First-principles data

At the HISS level, Ge6SiC (space group R3m) shows a calculated E_gap of 0.0 eV.

According to hybrid DFT (HSE06), the (100) surface of Rb2CdF2Cl2 (space group I4/mmm) (9.1 Å film) has a calculated E_gap of 5.2 eV.

According to hybrid DFT (HSE06), a (100)-oriented film of CuAl8 (roughly 8 Å in thickness, a {110} face of the cubic parent, outermost aluminum substituted with cobalt) has a calculated E_gap of 0.0 eV.

At the GW (G₀W₀@r2SCAN) level, Rb5CuO2Te (space group P4/mmm) shows a calculated E_gap of 2.1 eV.

According to HSEsol, η-Mn3N2(110) surface (space group I4/mmm) (7.9 Å thick layer) (remark: not the ground state) has a calculated E_gap of 0.0 eV.

According to HISS+SOC, the (100) surface of RbNa2AuO2 (space group Pnnm) (11.2 Å film) has a calculated E_gap of 2.8 eV.

According to r2SCAN-L, SrCu (space group C2/m) has a calculated E_gap of 0.0 eV.

At the PBEsol+DMFT level, VNi2Zn (space group Cmmm) shows a calculated E_gap of 0.0 eV.

According to DFT (r2SCAN), a (10-10)-oriented film of Ti6NiAs2 (~12 Å thick, indexed on the ordered crystal's axes) has a calculated E_gap of 0.0 eV.

At the hybrid DFT (HSE06) level, SnTeO5 (space group C2/c) (remark: doubtful: two programs disagree under PBEsol) shows a calculated E_gap of 2.8 eV.

According to PBEsol+D3(BJ), CaCu2GeS4 (space group I-42m) has a calculated E_gap of 1.2 eV.

At the r2SCAN-L level, WMoSe2Te2 (space group Cm) shows a calculated E_gap of 1.0 eV.

At the hybrid DFT (HSE06) level, the (10-10) surface of Na3Ba3PBi2 (space group P-62m) (21.7 Å film) shows a calculated E_gap of 0.7 eV.

At the DFT-PBEsol level, In4Al4PNAs6 (space group I-42m) shows a calculated E_gap of 0.3 eV.

At the EV93 level, Y3Ru2In(101) surface (space group P4/mmm) (9.8 Å thick layer) shows a calculated E_gap of 0.0 eV.

At the TASK level, the (10-10) surface of MgYRh (space group P-62m) (18.8 Å film) shows a calculated E_gap of 0.0 eV.

At the hybrid DFT (HSE06) level, Ti2GeO6 (space group P42/mnm) shows a calculated E_gap of 3.0 eV.

According to hybrid DFT (HSE06), Na2CdBr3Cl (space group Amm2) has a calculated E_gap of 4.3 eV.

According to WC, TiAl2Cu2 (space group R-3m) has a calculated E_gap of 0.0 eV.

At the hybrid DFT (HSE06) level, MgHfPt2Sb2(110) surface (space group I-42d) (4.5 Å thick layer) shows a calculated E_gap of 0.5 eV.

According to hybrid DFT (HSE06), ordered AlP0.2Sb0.8(11-20) surface (space group R3m) (4.3 Å thick layer) has a calculated E_gap of 2.2 eV.

According to DFT (r2SCAN), HfZr2Ag(110) surface (space group P4/mmm) (8.9 Å thick layer) has a calculated E_gap of 0.0 eV.

At the HISS level, an atomically thin sheet of LiH2N (space group C2/c) (2-layer slab) shows a calculated E_gap of 4.8 eV.

According to DFT-PBEsol, the (10-10) surface of Ga3N2P (space group P31m) (15.3 Å film) has a calculated E_gap of 0.9 eV.